First-principles data

## CoPdRh2Sc4 [#166], neutral Co_Pd, 32 atoms per supercell
DFT-PBEsol results
remark: doubtful
total magnetic moment per cell: 0.587 μB

## CdCl6InRb [#149], neutral H_i, 27 atoms per supercell
DFT (r2SCAN) results
total magnetic moment per cell: 1 μB
largest local spin magnetic moment μ_spin: 0.333 μB

## Bi2Sb2SeTe5 [C2/m], neutral Sb vacancy, 40-atom cell
rVV10 results
remark: doubtful
total magnetic moment per cell: 0.266 μB
largest local spin magnetic moment μ_spin: 0.040 μB

## InKTe2 [#140], neutral Te_In, 32 atoms per supercell
PBEsol+D3(BJ) results
total magnetic moment per cell: 1 μB
largest local spin magnetic moment μ_spin: 0.339 μB

## MoO6Y3 [#148], Nb_Mo (site 2 of 2), on 1 of 4 sublattice sites
r²SCAN+D3(BJ)-ATM results
total magnetic moment per cell: 11 μB
largest local spin magnetic moment μ_spin: 1.979 μB

## MgSeO4 [Pnma], Br substituting for O (site 3 of 3), 1 in 32
rev-vdW-DF2 results
total magnetic moment per cell: 1 μB
largest local spin magnetic moment μ_spin: 0.310 μB

## O8Ti4V [#12], neutral Vac_Ti (site 1 of 3), 26 atoms per supercell
DFT-PBEsol results
remark: doubtful
total magnetic moment per cell: 3.267 μB

## F6InRh [#12], neutral V_F (site 2 of 2), 32 atoms per supercell
vdW-DF results
total magnetic moment per cell: 1 μB
largest local spin magnetic moment μ_spin: 0.835 μB

## N4NbTa2V [#187], Fe_V, on 1 of 4 sublattice sites
r²SCAN+rVV10 results
remark: doubtful: the moment doesn't fit the electron count, so bands are partly filled on this k-mesh
total magnetic moment per cell: 2.875 μB
largest local spin magnetic moment μ_spin: 3.185 μB

## potassium tetrafluoromanganate(III) [#14], neutral O_i, 24 atoms per supercell
DFT (r2SCAN) results
total magnetic moment per cell: 16 μB
largest local spin magnetic moment μ_spin: 3.417 μB

## alpha-arsenic(III) selenide, Bi_Se (site 2 of 3), on 1 of 24 sublattice sites
r²SCAN+rVV10 results
total magnetic moment per cell: 1 μB
largest local spin magnetic moment μ_spin: 0.326 μB

## Cd5ZnS6 [Pm], neutral Cd vacancy (site 2 of 5), 24-atom cell
DFT (LDA) results
remark: doubtful
total magnetic moment per cell: 0.335 μB
largest local spin magnetic moment μ_spin: 0.120 μB

## Sr2CaI6, Se substituting for I (next to 2 Ca and 1 Sr) in a sheet, 1 in 18
DFT (r2SCAN) results
total magnetic moment per cell: 1 μB
largest local spin magnetic moment μ_spin: 0.604 μB

## La3O9Sc2Y [#8], F_O (site 3 of 9), on 1 of 27 sublattice sites
DFT (LDA) results
total magnetic moment per cell: 0.928 μB
largest local spin magnetic moment μ_spin: 0.191 μB

## Cs2LiAlCl6 [Fm-3m], Pb substituting for Al, 1 in 4
DFT (r2SCAN) results
total magnetic moment per cell: 0.998 μB
largest local spin magnetic moment μ_spin: 0.227 μB

## germanium disulphide [#137], Ru_Ge, on 1 of 8 sublattice sites
mBEEF results
total magnetic moment per cell: 2 μB
largest local spin magnetic moment μ_spin: 0.976 μB

## manganese selenogallate [#82], Ag_Mn, on 1 of 5 sublattice sites
DFT-PBEsol results
total magnetic moment per cell: 19 μB
largest local spin magnetic moment μ_spin: 4.085 μB

## Hf2N4VZr [#160], Sc_Hf (site 2 of 2), on 1 of 8 sublattice sites
MS0 results
remark: doubtful: the cells may be in different spin or electronic states, so their differences needn't come from the stated change
total magnetic moment per cell: 5.613 μB

## CsAlF4 [P-62m], Zn substituting for Al, 1 in 6
WC results
total magnetic moment per cell: 0.996 μB
largest local spin magnetic moment μ_spin: 0.236 μB

## IrLi2Na2O4 [#12], neutral V_O (3-fold site), 27 atoms per supercell
DFT (LDA) results
total magnetic moment per cell: 2.995 μB
largest local spin magnetic moment μ_spin: 0.607 μB

## MgCdZnSe3 [P3m1], neutral Mg vacancy, 54-atom cell
optPBE-vdW results
remark: doubtful: the moment doesn't fit the electron count, so bands are partly filled on this k-mesh
total magnetic moment per cell: 1.487 μB
largest local spin magnetic moment μ_spin: 0.257 μB

## Sr3CaS4 [Cmmm], As substituting for S (next to 1 Ca and 5 Sr), 1 in 16
vdW-DF-C09 results
total magnetic moment per cell: 1 μB
largest local spin magnetic moment μ_spin: 0.660 μB

## ordered ZnSe0.25Te0.75 [#156], neutral Zn_i, 32 atoms per supercell
PBEsol+U results
total magnetic moment per cell: 0.001 μB
largest local spin magnetic moment μ_spin: 0.000 μB

## CaFeOSe [Pnma], neutral Fe vacancy, 32-atom cell
r²SCAN+rVV10 results
total magnetic moment per cell: 4 μB
largest local spin magnetic moment μ_spin: 3.593 μB

## Br2CdCl2Rb2 [#139], neutral Cu_i, 35 atoms per supercell
r²SCAN+rVV10 results
remark: doubtful
total magnetic moment per cell: 0.500 μB
largest local spin magnetic moment μ_spin: 0.044 μB

## BaTiS4 [C2/c], Nb substituting for Ti, 1 in 8
DFT-PBEsol results
total magnetic moment per cell: 1 μB
largest local spin magnetic moment μ_spin: 0.327 μB

## Ba4PbSn3O12 [Im-3m], Cr substituting for Sn, 1 in 6
r²SCANh results
total magnetic moment per cell: 2 μB
largest local spin magnetic moment μ_spin: 1.958 μB

## C4HfSiTi2 [#156], In_Ti (site 1 of 2), on 1 of 8 sublattice sites
vdW-DF-cx results
remark: doubtful: the moment doesn't fit the electron count, so bands are partly filled on this k-mesh
total magnetic moment per cell: 0.629 μB
largest local spin magnetic moment μ_spin: 0.092 μB

## Ba3CaIr2O9 [#164], neutral V_O (next to 1 Ir), 30 atoms per supercell
HISS results
total magnetic moment per cell: 8 μB
largest local spin magnetic moment μ_spin: 1.219 μB

## Br2ISc [#12], Zr_Sc, on 1 of 8 sublattice sites
PBEsol+SOC results
total magnetic moment per cell: 0.999 μB
largest local spin magnetic moment μ_spin: 0.460 μB
maximum absolute site-resolved orbital moment m_orb: 0.089 μB

## CoF5Y [#15], neutral Co_Y, 28 atoms per supercell
DFT (r2SCAN) results
total magnetic moment per cell: 16 μB
largest local spin magnetic moment μ_spin: 2.890 μB

## ilmenite nickel titanium oxide, Sn_Ni, 25% Sn doping
DFT (r2SCAN) results
remark: not the ground state
total magnetic moment per cell: 6 μB
largest local spin magnetic moment μ_spin: 1.675 μB